| crystal | symmetry | case | method | remark | electron affinity [eV] |
|---|---|---|---|---|---|
| TaMoReSe6 | Cm, monoclinic | sheet, thickness of 3 layers | HSE06+D3 | doubtful | 4.1 |